strontium lutetium oxide (Pnma), (001) slab, terminated by O over O and Sr by DFT (r2SCAN) => outward relaxation of surface O atoms relative to the slab center -0.19 Å